Simulation summary

When HfZrPtSe6 [P3m1, trigonal] (+1.12% [11-20]/[1-100] shear strain) is calculated with optB88-vdW, the strain-induced change in total energy is 0.433 meV per atom and the tangential stress is 0.510 GPa.
We ran EAM (force field) on Zr2AgAl [P4/mmm, tetragonal] (+1% uniaxial strain parallel to [110]) and found that its strain-induced change in total energy is 0.140 meV per atom and its axial stress under uniaxial loading (tensile positive) is 0.227 GPa.
We ran optB88-vdW on rocksaline MgMoN2 (-4.5% (10-10) biaxial strain, out-of-plane dimension fixed) and found that its strain-induced change in total energy is 88.22 meV per atom and its mean in-plane stress σ_∥ (positive = tensile) is -35.22 GPa.
We ran MACE-MPA-0 (machine-learned potential) on Ca6S5Se [C2/m, monoclinic] (-3% uniaxial strain parallel to [100]) and found that its strain-induced change in total energy is 5.859 meV per atom and its axial stress under uniaxial loading (tensile positive) is -2.587 GPa.
We ran DFT-PBEsol on CuAuSn [I4/mmm, tetragonal] (+4.5% uniaxial strain parallel to [110]) (remark: doubtful) and found that its strain-induced change in total energy is 7.180 meV per atom.
We ran MS1 on α-V2O5 [Pmmn] (+1.5% biaxial strain in the (100) plane) and found that its strain-induced change in total energy is 2.503 meV per atom and its mean in-plane stress σ_∥ (positive = tensile) is 1.553 GPa.
We ran rSCAN on B1 indium nitride (-2.4% (110) biaxial strain, out-of-plane dimension fixed) and found that its strain-induced change in total energy is 22.22 meV per atom and its mean in-plane stress σ_∥ (positive = tensile) is -12.26 GPa.
We ran DFT (LDA) on zirconium monotelluride [P4/nmm, tetragonal] (+2.4% (001) biaxial strain, out-of-plane dimension fixed) and found that its strain-induced change in total energy is 19.37 meV per atom and its mean in-plane stress σ_∥ (positive = tensile) is 5.151 GPa.
When MnFeB2 [Amm2] (+1.5% biaxial strain in the (001) plane) is calculated with MACE-MPA-0 (machine-learned potential), the strain-induced change in total energy is 4.493 meV per atom and the mean in-plane stress σ_∥ (positive = tensile) is 5.928 GPa.
When Ga3AlPAs3 [Amm2, orthorhombic] ((001) in-plane biaxial strain of +0.75%) is calculated with LAK, the strain-induced change in total energy is 1.245 meV per atom and the mean in-plane stress σ_∥ (positive = tensile) is 0.997 GPa.
We ran AM05+SOC on RuAl2 [I4/mmm, tetragonal] (+1.5% uniaxial strain parallel to [001]) and found that its strain-induced change in total energy is 2.035 meV per atom and its axial stress under uniaxial loading (tensile positive) is 3.164 GPa.
We ran PET-OMAD-S (machine-learned potential) on Ga3AlP2Sb2 [R3m, rhombohedral] (+2.4% axial strain along [11-20] at fixed cross-section) and found that its strain-induced change in total energy is 4.382 meV per atom and its axial stress under uniaxial loading (tensile positive) is 2.358 GPa.
We ran rMS-RPBEl on LaCu2BiO2Se2 [P4mm, tetragonal] ((100) in-plane biaxial strain of +1%) and found that its strain-induced change in total energy is 1.205 meV per atom and its mean in-plane stress σ_∥ (positive = tensile) is 1.435 GPa.
When FrLi3S2 [P-3m1, trigonal] ((10-10) in-plane biaxial strain of +1%) is calculated with r2SCAN+D4+SOC, the strain-induced change in total energy is 0.249 meV per atom and the mean in-plane stress σ_∥ (positive = tensile) is 0.119 GPa.
We ran PET-OMAD-S (machine-learned potential) on TaRh2 [Cmmm, orthorhombic] ((001) in-plane biaxial strain of -0.8%) and found that its strain-induced change in total energy is 2.280 meV per atom and its mean in-plane stress σ_∥ (positive = tensile) is -3.151 GPa.
We ran Stillinger-Weber (force field) on wurtzite cadmium sulphide [P6_3mc, hexagonal] (+3% axial strain along [0001] at fixed cross-section) and found that its strain-induced change in total energy is 8.308 meV per atom and its axial stress under uniaxial loading (tensile positive) is 3.521 GPa.